Zn4SiAs4 [P-43m] by HSE => density 5.22 g cm⁻³, formation energy ΔEcp relative to the most competing phases 197 meV per atom
boric oxide [No. 9] by r²SCAN => density 3.27 g cm⁻³, formation energy ΔEcp relative to the most competing phases 114 meV per atom, cohesive energy (E_coh) 6.61 eV atom⁻¹; vs expt.: B2O3 (amorphous): density = 1.844 g/cm³ (298 K, glass, 18-25 C); B2O3 (phase not stated): cohesive energy = 6.467 eV per atom (heats of formation)
Ca2TaNbO4F2 [Ima2] by r²SCAN => density 5.98 g cm⁻³, formation energy ΔEcp relative to the most competing phases 16 meV per atom, cohesive energy (E_coh) 6.48 eV atom⁻¹
SrAu4Zn [P-6m2] by r²SCAN => density 12.48 g cm⁻³, formation energy ΔEcp relative to the most competing phases 60 meV per atom, cohesive energy (E_coh) 3.29 eV atom⁻¹, D(EF) 0.36 per eV per atom
Cs2NbO2F5 [No. 42] by r2SCAN+rVV10 => density 3.99 g cm⁻³, formation energy ΔEcp relative to the most competing phases 75 meV per atom, cohesive energy (E_coh) 4.75 eV atom⁻¹
GaCs6O3 [No. 71] by r²SCAN => density 2.42 g cm⁻³, formation energy ΔEcp relative to the most competing phases 92 meV per atom, cohesive energy (E_coh) 2.66 eV atom⁻¹, D(EF) 0.43 per eV per atom
Al2MgTe4 [No. 111] by r2SCAN+rVV10 => density 4.36 g cm⁻³, formation energy ΔEcp relative to the most competing phases 17 meV per atom, cohesive energy (E_coh) 3.43 eV atom⁻¹
arsenopyrite-type FeAsSe by r2SCAN+rVV10 => density 7.42 g cm⁻³, formation energy ΔEcp relative to the most competing phases -3 meV per atom, cohesive energy (E_coh) 3.84 eV atom⁻¹; vs expt.: density = 7.24 g/cm³ (arsenopyrite type, 298 K, X-ray density)
bismuth disulfide [No. 12] by r2SCAN+rVV10 => density 6.16 g cm⁻³, formation energy ΔEcp relative to the most competing phases 48 meV per atom, cohesive energy (E_coh) 3.21 eV atom⁻¹
Mo2CH [No. 164] by r²SCAN => density 8.79 g cm⁻³, formation energy ΔEcp relative to the most competing phases 201 meV per atom, cohesive energy (E_coh) 5.26 eV atom⁻¹, D(EF) 0.55 per eV per atom
IrFeGd2B4 [No. 11] by r2SCAN+rVV10 => density 10.25 g cm⁻³, formation energy ΔEcp relative to the most competing phases 45 meV per atom, cohesive energy (E_coh) 6.37 eV atom⁻¹, D(EF) 0.22 per eV per atom
Sc4SeS3 [Pm-3m] by r²SCAN => density 4.01 g cm⁻³, formation energy ΔEcp relative to the most competing phases 62 meV per atom, cohesive energy (E_coh) 5.45 eV atom⁻¹, D(EF) 0.54 per eV per atom
TaInTl2Se4 [No. 121] by r2SCAN+rVV10 => density 7.04 g cm⁻³, formation energy ΔEcp relative to the most competing phases 96 meV per atom, cohesive energy (E_coh) 3.94 eV atom⁻¹
Sn2ZnTeO8 [No. 12] by SCAN => density 6.63 g cm⁻³
CoFeLi2As2 [No. 115] by r²SCAN => density 5.13 g cm⁻³, formation energy ΔEcp relative to the most competing phases 36 meV per atom, cohesive energy (E_coh) 3.52 eV atom⁻¹, D(EF) 0.34 per eV per atom
KLuW2O8 [C2/c] by r²SCAN => density 7.64 g cm⁻³, formation energy ΔEcp relative to the most competing phases -43 meV per atom, cohesive energy (E_coh) 6.41 eV atom⁻¹
2H-tungsten(IV) telluride by r2SCAN+D4 => density 9.38 g cm⁻³; vs expt.: WTe2 (Pmn21): density = 9.43 g/cm³
Mg3SiB2O12C2 [No. 5] by r2SCAN+rVV10 => density 3.13 g cm⁻³, formation energy ΔEcp relative to the most competing phases 135 meV per atom, cohesive energy (E_coh) 6.06 eV atom⁻¹
Ta4TlLi4Cs7O16 [No. 1] by r2SCANh => density 5.51 g cm⁻³, formation energy ΔEcp relative to the most competing phases 25 meV per atom
AlSc4O3 [No. 194] by r²SCAN => density 3.98 g cm⁻³, formation energy ΔEcp relative to the most competing phases 116 meV per atom, cohesive energy (E_coh) 5.98 eV atom⁻¹, D(EF) 0.31 per eV per atom
Al3Hf3C5 [No. 194] by r²SCAN => density 8.60 g cm⁻³, formation energy ΔEcp relative to the most competing phases -4 meV per atom, cohesive energy (E_coh) 6.89 eV atom⁻¹, D(EF) 0.07 per eV per atom
chromium(II) pyrophosphate [No. 15] by r2SCAN+U => density 3.46 g cm⁻³, formation energy ΔEcp relative to the most competing phases 38 meV per atom
CdCu3O4 [No. 223] by r2SCAN+U => density 7.13 g cm⁻³, formation energy ΔEcp relative to the most competing phases 58 meV per atom
Re4WVTa2 [No. 166] by r²SCAN => density 18.09 g cm⁻³, formation energy ΔEcp relative to the most competing phases 46 meV per atom, cohesive energy (E_coh) 7.57 eV atom⁻¹, D(EF) 0.49 per eV per atom
V6IrSi [F4132] by r²SCAN => density 8.34 g cm⁻³, formation energy ΔEcp relative to the most competing phases 1 meV per atom, cohesive energy (E_coh) 5.51 eV atom⁻¹, D(EF) 0.76 per eV per atom
AlAs7 [No. 19] by r2SCAN+rVV10 => density 4.43 g cm⁻³, cohesive energy (E_coh) 3.13 eV atom⁻¹
Al3ZrHf4C7 [No. 156] by r²SCAN => density 8.83 g cm⁻³, formation energy ΔEcp relative to the most competing phases 26 meV per atom, cohesive energy (E_coh) 7.13 eV atom⁻¹, D(EF) 0.08 per eV per atom
Th4N4S3 [No. 38] by r²SCAN => density 8.21 g cm⁻³, formation energy ΔEcp relative to the most competing phases 93 meV per atom, cohesive energy (E_coh) 6.76 eV atom⁻¹
Co2NaAs2 [No. 139] by r²SCAN => density 5.72 g cm⁻³, formation energy ΔEcp relative to the most competing phases -6 meV per atom, cohesive energy (E_coh) 3.55 eV atom⁻¹, D(EF) 0.39 per eV per atom
GeNb9O9Cl20F [Cm] by r2SCAN+D4 => density 3.49 g cm⁻³, formation energy ΔEcp relative to the most competing phases 21 meV per atom
Bi2In [No. 191] by r2SCAN+rVV10 => density 9.67 g cm⁻³, formation energy ΔEcp relative to the most competing phases 101 meV per atom, cohesive energy (E_coh) 2.51 eV atom⁻¹, D(EF) 0.47 per eV per atom
ordered GeSe0.25S0.75 [No. 2] by r2SCAN+D4 => density 4.40 g cm⁻³, formation energy ΔEcp relative to the most competing phases 21 meV per atom